Calculated properties

Calculations on rutile SnO2 in P42/mnm (-1.5% biaxial strain in the (001) plane) with revPBE+D3(BJ) yield a directional harmonic mean hole mass ⟨1/mh*⟩⁻¹ of 1.480 m_0, a strain energy per atom of 4.755 meV atom⁻¹ and an avg. in-plane stress (+ = tension) of -4.027 GPa.
Calculations on trigonal C2SiZr in P3m1, #156 with TPSS yield a directional harmonic mean hole mass ⟨1/mh*⟩⁻¹ of 0.377 m_0.
With r²SCAN, we obtain for 2H-copper(I) gallium oxide (remark: doubtful) a directional harmonic mean hole mass ⟨1/mh*⟩⁻¹ of 3.496 m_0.
With PBEsol+SOC, we obtain for trigonal AlN2Y in P3m1, #156 (+3% biaxial strain in the (0001) plane, other dimensions held) (remark: doubtful) a directional harmonic mean hole mass ⟨1/mh*⟩⁻¹ of 2.811 m_0.
With r²SCAN, we obtain for alpha-germanium(II) telluride (+2% biaxial strain in the (0001) plane) a directional harmonic mean hole mass ⟨1/mh*⟩⁻¹ of 0.216 m_0, a strain energy per atom of 6.118 meV atom⁻¹ and an avg. in-plane stress (+ = tension) of 1.794 GPa. When GeTe (R3m) is measured, the hole mass is 0.3 m_e (2e+20 carriers per cm³, density-of-states).
With GGA-PBEsol, we obtain for antifluorite Li2Te in Fm-3m a directional harmonic mean hole mass ⟨1/mh*⟩⁻¹ of 0.447 m_0, an isotropic shear modulus μ (Hill approximation) of 18.76 GPa, a Hill Young's modulus EH of 45.85 GPa, a C11 of 48.20 GPa, a C12 of 17.10 GPa and a C44 of 21.28 GPa.
Calculations on B2AsSb in R3m (-1.5% uniaxial strain along [0001]) with r²SCAN yield a directional harmonic mean hole mass ⟨1/mh*⟩⁻¹ of 0.208 m_0, a strain energy per atom of 3.315 meV atom⁻¹ and a σ_uniaxial (tensile > 0) of -4.424 GPa.
Calculations on rhombohedral magnesium germanium nitride (MgGeN2) in R-3m, #166 with GGA-PBE yield a directional harmonic mean hole mass ⟨1/mh*⟩⁻¹ of 0.694 m_0.
Calculations on YCuO2 in R-3m (on the lattice of LaCuO2) with r²SCAN yield a directional harmonic mean hole mass ⟨1/mh*⟩⁻¹ of 1.807 m_0.
Calculations on wulfenite (PbMoO4) in I41/a with LDA yield a directional harmonic mean hole mass ⟨1/mh*⟩⁻¹ of 1.217 m_0.
With LAK, we obtain for tetragonal GaN2Y in P-4m2, #115 (+1.5% biaxial strain in the (110) plane, other dimensions held) a directional harmonic mean hole mass ⟨1/mh*⟩⁻¹ of 1.557 m_0, a strain energy per atom of 6.651 meV atom⁻¹ and an avg. in-plane stress (+ = tension) of 4.050 GPa.
With WC, we obtain for ZnO in F-43m (at 15 GPa) a directional harmonic mean hole mass ⟨1/mh*⟩⁻¹ of 0.378 m_0. In experiments on ZnO (wurtzite, P63mc) at ambient pressure, the hole mass is 0.59 m_e (single value).
With SCAN, we obtain for wurtzite boron monophosphide (+2.4% biaxial strain in the (11-20) plane) a directional harmonic mean hole mass ⟨1/mh*⟩⁻¹ of 0.355 m_0, a strain energy per atom of 17.38 meV atom⁻¹ and an avg. in-plane stress (+ = tension) of 10.40 GPa.
With GGA-PBEsol, we obtain for CaCN2 in R-3m (at 2 GPa) a directional harmonic mean hole mass ⟨1/mh*⟩⁻¹ of 0.800 m_0, an isotropic shear modulus μ (Hill approximation) of 15.76 GPa, a Hill Young's modulus EH of 44.49 GPa, a C11 of 111.4 GPa and a C12 of 46.04 GPa.
With GGA-PBEsol, we obtain for Sc2AlN3 in I4/mmm (+4.5% uniaxial strain along [001]) (remark: doubtful: the gap is so narrow that the bands may be inverted) a directional harmonic mean hole mass ⟨1/mh*⟩⁻¹ of 0.321 m_0.
With GGA-PBEsol, we obtain for wurtzite AlN in P63mc (+2% biaxial strain in the (0001) plane, other dimensions held) a directional harmonic mean hole mass ⟨1/mh*⟩⁻¹ of 0.631 m_0, a strain energy per atom of 12.75 meV atom⁻¹ and an avg. in-plane stress (+ = tension) of 9.473 GPa.
Calculations on rock salt lithium iodide with rev-vdW-DF2 yield a directional harmonic mean hole mass ⟨1/mh*⟩⁻¹ of 0.819 m_0.
Calculations on sinoite (disilicon dinitride oxide) (at 8 GPa) with LDA yield a directional harmonic mean hole mass ⟨1/mh*⟩⁻¹ of 1.456 m_0.
Calculations on CdGeN2 in R-3m (on the lattice of ZnGeN2) with PBE+rVV10L+U yield a directional harmonic mean hole mass ⟨1/mh*⟩⁻¹ of 0.556 m_0.
With GGA-PBE, we obtain for B2NP in P-4m2 a directional harmonic mean hole mass ⟨1/mh*⟩⁻¹ of 0.259 m_0.
Calculations on cubic zinc telluride (at 2 GPa) with GGA-PBEsol yield a directional harmonic mean hole mass ⟨1/mh*⟩⁻¹ of 0.191 m_0, an isotropic shear modulus μ (Hill approximation) of 24.66 GPa, a Hill Young's modulus EH of 65.05 GPa, a C11 of 80.72 GPa and a C12 of 49.52 GPa. Experimentally, ZnTe (F-43m) at ambient pressure has a hole mass of 0.6 m_e (300 K), a shear modulus of 23 GPa (polycrystal, 298 K) and a Young's modulus of 61.1 GPa. Experimentally, ZnTe (cubic, F-43m) at ambient pressure has a C11 of 71.3 GPa and a C12 of 40.7 GPa.
With r²SCAN, we obtain for ceria (ceric oxide) (-0.75% biaxial strain in the (001) plane) (remark: doubtful) a directional harmonic mean hole mass ⟨1/mh*⟩⁻¹ of 1.387 m_0.
With GGA-PBEsol, we obtain for h-scandium(III) nitride in P6_3/mmc, #194 a directional harmonic mean hole mass ⟨1/mh*⟩⁻¹ of 0.334 m_0, an isotropic shear modulus μ (Hill approximation) of 71.00 GPa, a Hill Young's modulus EH of 187.2 GPa, a highest phonon frequency at q = 0 for the cell used in the calculation of 625.7 1/cm and a ν_VRH of 0.318.
With LDA, we obtain for B1 burnt lime (at 12 GPa) a directional harmonic mean hole mass ⟨1/mh*⟩⁻¹ of 0.771 m_0, an isotropic shear modulus μ (Hill approximation) of 103.6 GPa, a Hill Young's modulus EH of 261.1 GPa, a C11 of 380.4 GPa and a C12 of 81.38 GPa. In experiments on CaO (Fm-3m) at ambient pressure, the Young's modulus is 200 GPa (ceramic). In experiments on CaO (NaCl type, Fm-3m) at ambient pressure, the C12 is 59 GPa (single crystal, 298 K, adiabatic). In experiments on CaO (cubic, Fm-3m) at ambient pressure, the C11 is 224 GPa. In experiments on CaO (lime, Fm-3m) at ambient pressure, the shear modulus is 81.2 GPa (298 K).